{"compound": "Si0.5Ge0.5(100)-(2×1), with one H on each dimer atom, then modified (added HF: 3.3 per nm²)", "system": "recoil ejection of F from the surface, kick along the outward normal to the F atom, which has 1 F-Si bond to the surface and is outermost, 1.22 nm² cell at 0 K, one trajectory after a recoil of 8.195 eV", "method": "r2SCAN molecular dynamics", "greatest force pulling the F back [eV/Å]": 4.43, "rise of the F at the greatest force [Å]": 0.54, "angle of its flight from the normal (as the F comes clear) [degrees]": 27, "kinetic energy of its lateral motion (as the F comes clear) [eV]": 0.18, "kinetic energy of the slab (as the F comes clear) [eV]": 0.60, "largest displacement in the slab (as the F comes clear) [Å]": 1.02}